N-covered Al(110) at a coverage of 4.4 N atoms/nm², starting from the clean surface, simulation cell with a 0.90 nm² cross-section parallel to the surface by r²SCAN+rVV10 (remark: a rebuilt layer, which a real surface needn't reach; this method missed its lab check on level shifts) => work function Φ 3.76 eV, Φ(modified) − Φ(unmodified) -0.42 eV
osmium (Os) in P6₃/mmc, free-standing [21̄1̄0] nanowire (d = 2.12 nm), 69-atom repeat unit by RPBE on rescaled r²SCAN geometries (remark: this method missed its lab check on elements' work functions) => work function 4.96 eV
initially clean (100) surface of cubic TaN after 2.6 N per nm² were each replaced by 3 F, simulation cell with a 0.77 nm² cross-section parallel to the surface by rev-vdW-DF2//r²SCAN+rVV10 (remark: r2SCAN+rVV10's magnetism here may be an artefact; the starting surface has a lower form) => work function Φ 5.55 eV, Φ(modified) − Φ(unmodified) 2.04 eV
NiAl(110) slab, initially bare, with Cl surface coverage of 13.0 atoms per square nanometre, simulation cell with a 0.92 nm² cross-section parallel to the surface by RPBE//r²SCAN+rVV10 (remark: a rebuilt layer, which a real surface needn't reach; r2SCAN+rVV10 missed its lab check on level shifts) => work function Φ 6.04 eV, Φ(modified) − Φ(unmodified) 1.42 eV